Simulation summary

According to PBEsol, an ordered CoSi0.25Ge0.75(010) slab (Cm) (thickness t = 7.3 Å) has a mean distance to the nearest neighbour of 2.271 Å, a distance between the film's outermost nuclei of 6.207 Å and a shortest distance between two atoms of 2.169 Å.
According to PBE, LiNiO6I (P312) has a lowest optical phonon at the zone centre (negative if imaginary) of 149.1 cm⁻¹.
According to PBE+D3(BJ), a two-dimensional crystal of TiSnS4 (titanium tin sulfide) (P2/m) (4 monolayers) has a mean distance to the nearest neighbour of 2.466 Å, a height between the outermost atoms of 19.70 Å and a mean spacing of the layers of 5.597 Å.
At the PBEsol level, neutral silicon on the tungsten site (Si_W) (next to 1 Ge and 9 Si) in W2MoGeSi5 (Cm) (27-atom simulation cell) shows a density of states within about 0.4 eV of the Fermi level of 0.263 states/eV per atom.
According to PBE, tellurium-site bromine (Br_Te) (next to 1 Cd and 3 Mg) in ordered Cd0.5Mg0.5Te (P3m1) (1 of 18 replaced) has a lattice constant a of 4.667 Å, a lattice constant c of 7.596 Å, a mean distance from the doped site to its 4 nearest neighbours of 3.071 Å and a change in volume per atom of 1.035 %.
According to PBE, germanium-site gallium (Ga_Ge) in GST124 (R-3m) (1 of 4 replaced) has a density of states within about 0.4 eV of the Fermi level of 0.463 states/eV per atom.
According to r2SCAN, carbon-site selenium (Se_C) (next to 3 Nb and 3 W) in NbWC2 (niobium tungsten carbide) (P-6m2) (1 of 16 replaced) has a density of states within about 0.4 eV of the Fermi level of 0.311 states/eV per atom.
According to WC, Ge5Si7 (P3m1) has a calculated widest gap near the Fermi level of 0.312 eV and a calculated gap between filled and empty levels of 0.312 eV.
At the r2SCAN level, Ti2CrN3 (titanium chromium nitride) (Immm) shows a density of states within about 0.2 eV of the Fermi level of 0.346 states/eV per atom, a spin polarisation near the Fermi level of -13.75 % and a largest spin moment on one atom of 2.519 μB.
At the MS2 level, an ordered K0.5Na0.5LiTe(110) slab (Pmma) (thickness t = 9.3 Å) (remark: doubtful: it includes the strain energy of another functional's geometry) shows a surface energy of 0.34 J/m².
At the LDA+U level, NiClBr (R3m) shows a largest spin moment on one atom of 1.656 μB.
According to HSE06@PBE, a (110) film of GaAlN2 (about 10 Å thick ({100} on the underlying cubic axes), with Y for the outermost Al) has an ionization potential of 5.59 eV.